Simulation summary

MgAgZn2Te4 (Ama2), on the lattice of MgAgZn2Se4; mBEEF; calculated energy band gap: 0.0 eV
ZnSiO3 (Ibam), -2% uniaxial strain along [001]; WC; calculated energy band gap: 3.6 eV
VOCl (vanadium(III) oxychloride), 2D sheet, +1.2% biaxial strain in its plane; HSE06; calculated energy band gap: 2.5 eV
Ta2RuPt (Cmmm), -0.8% uniaxial strain along [001]; r2SCAN-L; calculated energy band gap: 0.0 eV